DFT results

crystal; system; method; remark; result
missing O atom with S added, near the boundary of amorphous Al2O3 on amorphous InGaZnO4; at a depth of 2.4 Å in amorphous InGaZnO4 from interface 1; HISS; "one site in one model; shallow levels aren't counted; the passivant doesn't stay bonded at the defect; includes a wider rearrangement of the stack; a more oxidized form may be more stable; a charge that is stable in HSE06 wasn't tried in r2SCAN"; stable defect charge at E_F − E_V = 0, with E_V that of a-InGaZnO4 6 e
interstitial O near the interface of amorphous SiO2 on amorphous InGaZnO4; 3.7 Å into the amorphous InGaZnO4 from interface 1, bonded to 1 O at charge +2, bonded to 2 Ga + 1 In at charge -2; HISS; "one site in one model; shallow levels aren't counted; includes a wider rearrangement of the stack; the defect moves or rebonds away from this site; its depth differs with its charge"; "stable defect charge at E_F − E_V = 0, with E_V that of a-InGaZnO4 2 e; defect charge state with the Fermi level at the conduction band edge of amorphous InGaZnO4 -2 e"